DFT results

- IrCo3 (Pm-3m, No. 221): r2SCAN+rVV10 magnetic moment 1.72 μB per atom
- HfTiNbGe (P4mm, No. 99): PET-MAD-S 1.6 (machine-learned potential) volume per atom 17.8 Å³/atom